Compound	Space group	System	Theory	Remark	Result
BaHOBr	P6<sub>3</sub>mc, No. 186	-	DFT-r2SCAN	-	formation energy per atom -2.26 eV per atom
CoPt2Ni5	I4/mmm	-	DFT-PBEsol	-	density of electronic states g(E) within roughly 0.2 eV on either side of the Fermi level 1.381 states/eV per atom; spin polarization near E<sub>F</sub> -67.57 %; maximum local spin moment 1.860 Bohr magnetons
CoZn13	C2/m	-	DFT-PBEsol	-	density of electronic states g(E) within roughly 0.4 eV on either side of the Fermi level 0.228 states/eV per atom
CaLaIr<sub>4</sub>As<sub>4</sub>	P4/mmm, No. 123	-	LAK	-	atomic volume 19.9 Å^3/atom
Ga<sub>2</sub>Al<sub>3</sub>O<sub>8</sub>	C2/m, No. 12	uniaxial strain ε = -1% along [100]	DFT-r2SCAN	-	longest center-to-vertex distance in the Al coordination polyhedron 1.955 angstrom; average Poisson strain 0.317 %
PbSn<sub>2</sub>ZnTe<sub>4</sub>	P4mm, No. 99	under 4 GPa	DFT-r2SCAN	-	atomic volume 28.7 Å^3/atom
Mg<sub>2</sub>HfTiIr<sub>2</sub>Zn<sub>2</sub>	P-4m2, No. 115	-	DFT-HSE06	-	lowest optical-branch frequency at the BZ center (negative for an imaginary mode) 62.14 1/cm
La<sub>4</sub>ScSbSe<sub>2</sub>	P2/m, No. 10	-	DFT (LDA)	doubtful: it includes the strain energy of another functional's geometry	formation energy per atom -1.09 eV per atom
CsKSnF6	P312	-	DFT-PBEsol	-	electron effective mass m* 0.76 mₑ
Ga2Sn4BiAs	Aem2	-	DFT-r2SCAN	-	atomic volume 31.5 Å^3/atom
Sr2LaTaO6	R-3	-	MACE-MPA-0 (machine-learned potential)	-	lowest optical-branch frequency at the BZ center (negative for an imaginary mode) 72.63 1/cm
AgAuSiSSe2	P21	-	SG4	-	orientationally averaged effective hole mass (harmonic average) 1.350 mₑ
EuSrTi2O6	I-42m	+1.5% biaxial strain in the (001) plane	DFT-PBEsol	-	strain along the (001) plane normal -1.001 %
Al<sub>6</sub>N<sub>5</sub>As	R3, No. 146	biaxial ε<sub>∥</sub> = -0.5%, (0001) plane	DD-RSH-CAM	-	computed direct gap E<sub>g</sub>,dir 3.572 eV
CaNi<sub>3</sub>Si<sub>2</sub>	P6/mmm, No. 191	biaxial ε<sub>∥</sub> = +2%, (10-10) plane	OFR2	-	density of electronic states g(E) within roughly 0.2 eV on either side of the Fermi level 0.630 states/eV per atom
Sc4PtNi2Ga	R-3m	-	MACE-MPA-0 (machine-learned potential)	-	formation energy per atom -0.72 eV per atom